Calculated properties

MoCu3Co2 [P-6m2] by AM05 → total magnetic moment per atom 0.58 Bohr magnetons per atom
calcium oxide (CaO2) [I4/mmm, tetragonal] by DFT-r2SCAN → computed minimum direct energy gap 3.699 eV
chalcopyrite-type CuPN2 by DFT-r2SCAN → photon energy at which the absorption coefficient reaches 10 μm⁻¹ 3.503 eV, optical reflectivity at a wavelength of 589 nm 19.09 %, index of refraction n for 589 nm light 2.552, optical extinction coefficient at a wavelength of 589 nm 0.000, index of refraction n for 193 nm light 2.178, optical extinction coefficient at a wavelength of 193 nm 1.000
Al2Ga4AsSb5 [C2, monoclinic], +1% biaxial strain parallel to (001), zero out-of-plane strain by DFT-r2SCAN → me* 0.05 mₑ
Cd2RbCsSbAs [P4mm, tetragonal] by DFT-HSE06 → computed bandgap 0.48 eV
copper cadmium indium sulfide (CuCd2InS4) [Cm, monoclinic] by MACE-MPA-0 (machine-learned potential) → lowest q = 0 optical phonon frequency ν_opt (minus sign if imaginary) 40.47 cm-1
Ni3RuSiGe [P-6m2, hexagonal] by DFT-HSE06 (remark: doubtful: it includes the strain energy of another functional's geometry) → formation energy -0.30 eV/atom
FeMnRb2C6N6 [Fm-3m, cubic], +1% [111] uniaxial strain, lateral dimensions fixed by DFT-HSE06 → maximum local spin moment 0.872 μ_B
lithium ruthenium sulfide (LiRuS3) [R-3, rhombohedral] by HSE03 → computed bandgap 0.00 eV
calcium hafnium titanium oxide (Ca2HfTiO6) [I4/m, tetragonal], uniaxially strained by +0.8% along [100] by vdW-DF2 → average volume per atom 12.8 Å³/atom
ZrTi2MoZn2 intermetallic [Cmmm, orthorhombic], +3% [001] uniaxial strain, lateral dimensions fixed by DFT-PBEsol → average DOS within approximately ±0.2 eV of the Fermi level 0.900 states/eV per atom, E_strain 8.382 meV/atom, stress along the uniaxial loading direction (positive for tension) 5.190 GPa
Si2CO6 [C2, monoclinic], (001) in-plane biaxial strain of +0.5% by DFT-PBEsol (remark: without LO-TO splitting) → highest optical phonon frequency at Γ 1164 cm-1
lithium copper zirconium telluride (LiCu3ZrTe4) [P-43m, cubic], applied [001]–[110] shear of +2.4% by DFT-HSE06 → avg. NN distance rNN 2.682 angstrom, shortest bond length from Li to its first coordination sphere 2.679 angstrom, first-shell Li bond distance (max.) 2.684 angstrom
TaWV2C4 [C2/m] by PET-OMat-S (machine-learned potential) → bulk modulus K 292 GPa
ytterbium platinum boride (YbPt3B2) [P6/mmm, hexagonal] by DFT-PBEsol (remark: without LO-TO splitting) → highest optical phonon frequency at Γ 601 cm-1
tantalum platinum silicide (TaPtSi) [F-43m, cubic] by DFT-HSE06 → average DOS within approximately ±0.2 eV of the Fermi level 0.877 states/eV per atom, mean carrier speed at the Fermi energy 4.211 10⁵ m/s
Ag2C2N2TeSe [P3m1] by MACE-MPA-0 (machine-learned potential) → average volume per atom 27.7 Å³/atom
ZnMg3N2O [P4/mmm, tetragonal] by CHGNet 0.3.0 (machine-learned potential) → average volume per atom 11.3 Å³/atom
PdNi5 [P-62m] by LDA (VWN) → computed bandgap 0.00 eV
ScHfCoZn intermetallic [P4mm, tetragonal], in the ferromagnetic phase by DFT-r2SCAN (remark: doubtful) → total magnetic moment per atom 0.18 Bohr magnetons per atom
Sc4NiPt2Cu intermetallic [R-3m, rhombohedral] by DFT-r2SCAN → crystallographic density Dx 8.408 g/cm³, avg. NN distance rNN 2.785 angstrom, lattice constant a 4.589 angstrom, c-axis length 22.49 angstrom, average Cu-site bond length (8 nearest neighbors) 2.825 angstrom
Cu2C2N2TeSe [P3m1, trigonal] by DFT-HSE06 → computed minimum direct energy gap 2.279 eV
Nb2CoMo6 intermetallic [C2/m, monoclinic] by SevenNet-l3i5 (machine-learned potential) → formation energy -0.03 eV/atom
Mg3Ag4Al intermetallic [I4/mmm, tetragonal], fixed Mg3Pd4Al cell by DFT-r2SCAN → avg. NN distance rNN 2.691 angstrom, average Ag-site bond length (14 nearest neighbors) 2.886 angstrom
MnCo2Ni intermetallic [I-4m2, tetragonal] by DFT-HSE06 → average DOS within approximately ±0.2 eV of the Fermi level 0.362 states/eV per atom, spin polarisation near the Fermi level -43.95 %, maximum local spin moment 3.728 μ_B
lutetium zinc nitride (Lu3ZnN) [P4/mmm, tetragonal] by DFT-HSE06 → computed bandgap 0.00 eV
Mg2CdH6 [Fm-3m] by DFT (LDA) → formation energy 0.22 eV/atom
magnesium lead chloride (Mg2PbCl6) [P-31m, trigonal], (0001) in-plane biaxial strain of +3% by DFT-r2SCAN (remark: doubtful) → hole effective mass mh* harmonically averaged over directions 1.090 mₑ
MoH3F3 [R3m, rhombohedral], external pressure of 12 GPa by r2SCAN+rVV10 → me* 2.69 mₑ
rubidium iron phosphide (Rb5FeP2) [P6_3/mmc, hexagonal] by DFT-PBE → maximum local spin moment 2.810 μ_B
Zr4Cr2IrRh intermetallic [P4/mmm, tetragonal] by SevenNet-l3i5 (machine-learned potential) → formation energy -0.38 eV/atom
Sc2CoIn intermetallic [P4/mmm, tetragonal] by DFT-HSE06 → computed bandgap 0.00 eV